Calculated properties

## A-La$_2$O$_3$, nitrogen–nitrogen complex (N$_\text{O}$–N$_\text{O}$), charge -1, spin 1/2, on the O site with 6 La at a mean 2.73 Å and the O site with 4 La at a mean 2.39 Å, about Cs symmetry, nucleus: La with 6 O at 2.37 to 2.76 Å and 1 N at 2.75 Å, 2.75 Å from the atom with the most spin
PBEsol on HSE06 geometries results
remark: this charge is never the stable one; the isotropic part lacks core polarization
isotropic ¹³⁹La hyperfine coupling a: -12.8 MHz
axial ¹³⁹La hyperfine coupling b (A∥ = a + 2b): -1.56 MHz